DFT results

PbVO3Cl (Pnma, orthorhombic), hole transport by HSE06 with spin–orbit coupling => Seebeck coefficient α for a doping density of 1e+18/cm³ at 300 K 657 uV/K, Seebeck coefficient α for a doping density of 1e+19/cm³ at 300 K 460 uV/K, Seebeck coefficient α for a doping density of 1e+20/cm³ at 300 K 269 uV/K, Seebeck coefficient α for a doping density of 1e+21/cm³ at 300 K 111 uV/K
BiAlS3 (P21/c, monoclinic), n-type carriers by HSE06 with spin–orbit coupling => Seebeck coefficient α for a doping density of 1e+18/cm³ at 300 K -652 uV/K, Seebeck coefficient α for a doping density of 1e+19/cm³ at 300 K -454 uV/K, Seebeck coefficient α for a doping density of 1e+20/cm³ at 300 K -258 uV/K, Seebeck coefficient α for a doping density of 1e+21/cm³ at 300 K -83 uV/K
KBiO2 (C2/c, monoclinic), n-type carriers by HSE06 with spin–orbit coupling => Seebeck coefficient α for a doping density of 1e+18/cm³ at 300 K -452 uV/K, Seebeck coefficient α for a doping density of 1e+19/cm³ at 300 K -257 uV/K, Seebeck coefficient α for a doping density of 1e+20/cm³ at 300 K -92 uV/K, Seebeck coefficient α for a doping density of 1e+21/cm³ at 300 K -22 uV/K
LaRhTeO6 (P-31c, trigonal), hole transport by r²SCAN with spin–orbit coupling (remark: The holes are so heavy that they may hop rather than move in bands, which the calculation assumes) => Seebeck coefficient α for a doping density of 1e+18/cm³ at 300 K 830 uV/K, Seebeck coefficient α for a doping density of 1e+19/cm³ at 300 K 632 uV/K, Seebeck coefficient α for a doping density of 1e+20/cm³ at 300 K 433 uV/K, Seebeck coefficient α for a doping density of 1e+21/cm³ at 300 K 232 uV/K
lithium oxide (Li2O) (Fm-3m, cubic), hole transport by r²SCAN with spin–orbit coupling => Seebeck coefficient α for a doping density of 1e+18/cm³ at 300 K 739 uV/K, Seebeck coefficient α for a doping density of 1e+19/cm³ at 300 K 541 uV/K, Seebeck coefficient α for a doping density of 1e+20/cm³ at 300 K 344 uV/K, Seebeck coefficient α for a doping density of 1e+21/cm³ at 300 K 162 uV/K
zinc selenite (ZnSeO3) (Pnma, orthorhombic), n-type carriers by HSE06 with spin–orbit coupling => Seebeck coefficient α for a doping density of 1e+18/cm³ at 300 K -585 uV/K, Seebeck coefficient α for a doping density of 1e+19/cm³ at 300 K -388 uV/K, Seebeck coefficient α for a doping density of 1e+20/cm³ at 300 K -205 uV/K, Seebeck coefficient α for a doping density of 1e+21/cm³ at 300 K -70 uV/K
MnAlSi (I4mm, tetragonal), hole transport by HSE06 with spin–orbit coupling => Seebeck coefficient α for a doping density of 1e+18/cm³ at 300 K 640 uV/K, Seebeck coefficient α for a doping density of 1e+19/cm³ at 300 K 442 uV/K, Seebeck coefficient α for a doping density of 1e+20/cm³ at 300 K 249 uV/K, Seebeck coefficient α for a doping density of 1e+21/cm³ at 300 K 88 uV/K
La3(TeO6)(BO3) (P63, hexagonal), hole transport by HSE06 with spin–orbit coupling (remark: The holes are so heavy that they may hop rather than move in bands, which the calculation assumes) => Seebeck coefficient α for a doping density of 1e+18/cm³ at 300 K 781 uV/K, Seebeck coefficient α for a doping density of 1e+19/cm³ at 300 K 583 uV/K, Seebeck coefficient α for a doping density of 1e+20/cm³ at 300 K 384 uV/K, Seebeck coefficient α for a doping density of 1e+21/cm³ at 300 K 190 uV/K